Compound  Space group  Case  Method  Remark  Result
AlB7N8  P3m1  +1% biaxial strain in the (0001) plane  r2SCAN  -  lowest optical phonon at the zone centre (negative if imaginary) 135.8 cm⁻¹; mean lattice thermal conductivity at 300 K 216.2 W/(m K); lattice thermal conductivity across the c axis at 300 K 272.1 W/(m K); lattice thermal conductivity along the c axis at 300 K 104.3 W/(m K); mean lattice thermal conductivity at 300 K with a single isotope of each element 284.2 W/(m K)
BaPbS2  Pm  -  PBEsol  doubtful  mean electronic relative permittivity 8.365; long-wavelength refractive index (mean over directions) 2.892
ordered SnS1.5Te0.25Se0.25  P1  -  HSE06+D3(BJ)  -  bulk modulus 38 GPa
NaLi2LaP2  P-3m1  -  HSE06  -  calculated smallest direct gap 1.722 eV; hole mass (harmonic mean over directions) 0.412 m_e
Au2HgSnSSe3  Cm  -  PBEsol  -  volume 25.8 Å³ per atom
ordered Ga0.25Al0.75P0.25As0.75  Amm2  +1.5% isotropic strain within the (001) plane  r2SCAN  without LO-TO splitting  highest zone-center phonon 402 cm⁻¹
Sr2OIBr  Ima2  +0.75% biaxial strain in the (100) plane  HSE06  -  calculated band gap 4.65 eV
SbO  P-3m1  -  rVV10  -  lowest optical phonon at the zone centre (negative if imaginary) -185.4 cm⁻¹
Sc3HfZr2Ni6  C2/m  -  PBEsol  -  formation energy -0.44 eV per atom
RbNaAg4Au2S4  C2/m  -  r²SCAN+D3(BJ)  doubtful: it includes the strain energy of another functional's geometry  formation energy -0.41 eV per atom
ScNb5  Cmmm  -  rSCAN  -  density of states within about 0.2 eV of the Fermi level 1.483 states/eV per atom
LaNiGa  P4/nmm  -  optB88-vdW  -  density of states within about 0.2 eV of the Fermi level 0.729 states/eV per atom
Ti3W2Zn  Cmmm  -  PBEsol  -  phonon-limited resistivity at 300 K 27.5 μΩ cm
cooperite (PtS)  -  +1% uniaxial deformation along [100]  rVV10  -  energy relative to the unstrained cell 0.856 meV/atom; uniaxial stress, positive in tension 1.426 GPa
Mg3HfTi2Ir3Ga3  Imm2  -  r2SCAN  doubtful  hole mass (harmonic mean over directions) 0.638 m_e
ZnVGe  P4/nmm  -  PBEsol  -  lowest optical phonon at the zone centre (negative if imaginary) 94.57 cm⁻¹; resistivity from phonons at 300 K (in the basal plane) 25.43 μΩ cm; resistivity from phonons at 300 K (along c) 88.56 μΩ cm; electron-phonon coupling constant λ 0.421; electrons' mean free path at 300 K 4.452 nm
TaAgZnIn  P4mm  on the lattice of ZrAgZnIn  r2SCAN  -  mean distance to the nearest neighbour 2.847 Å; mean distance from the Ta site to its 13 nearest neighbours 3.041 Å
Au4GaAl3  P4/mmm  -  rev-vdW-DF2  -  calculated band gap 0.00 eV
Pd4InGa3Sn4  P-43m  -  PET-OMat-S (machine-learned potential)  -  volume 21.4 Å³ per atom
BaSrLaNbO6  Cm  -  GAM  -  mean electronic relative permittivity 4.719; long-wavelength refractive index (mean over directions) 2.172
ordered Al1.5In0.5SiS  C2  -  r2SCAN  -  highest zone-centre vibration of the computed cell 474.3 cm⁻¹; energy of mixing from Al2SiS and In2SiS in the I-42d structure -4.358 meV/atom
ordered Cd0.75Zn0.25S0.5Te0.5  Pmm2  -  r2SCAN  -  electron effective mass 0.12 electron masses
BeZn3S2Te2  Amm2  -  EV93  -  electron effective mass 0.25 electron masses
Ti2HfBi  P4/mmm  -  LAK  -  formation energy 0.02 eV per atom
FeCoNi2  P4/mmm  -  PBEsol+SOC  -  magnetic moment 1.38 μB per atom
Ag3Sn  I4/mmm  -  r2SCAN  -  density of states within about 0.2 eV of the Fermi level 0.277 states/eV per atom; mean Fermi velocity 9.584 10⁵ m/s; Drude plasma energy (mean over directions) 7.054 eV; Drude plasma energy (in the basal plane) 7.243 eV; Drude plasma energy (along c) 6.661 eV; resistivity times mean free path, ρλ (mean over directions) 11.17 10⁻¹⁶ Ω m²
Ca4OS3  Pmn21  +3.6% shear strain between [100] and [010]  r2SCAN  without LO-TO splitting  highest zone-center phonon 380 cm⁻¹
TiGeN2O  Cc  -  WC  -  volume 15.5 Å³ per atom
YCo2Ge2  Fmmm  -  r2SCAN  -  lattice constant a 5.550 Å; lattice constant b 5.551 Å; lattice constant c 10.08 Å; density 7.533 g/cm³; mean distance to the nearest neighbour 2.463 Å; mean distance from Y to its 16 nearest neighbours 3.128 Å
HfTaNbC2  Imm2  -1% isotropic strain within the (001) plane  r²SCAN+SOC  -  density of states within about 0.2 eV of the Fermi level 0.273 states/eV per atom
Ni2RhAl  P4/mmm  -  HSE06  doubtful: it relaxed to a cell whose proportions differ from the given one's by over 8%  density of states within about 0.2 eV of the Fermi level 0.315 states/eV per atom; spin polarisation near the Fermi level -42.12 %; largest spin moment on one atom 0.882 μB
WB2  R-3m  -  WC  -  density of states within about 0.2 eV of the Fermi level 0.125 states/eV per atom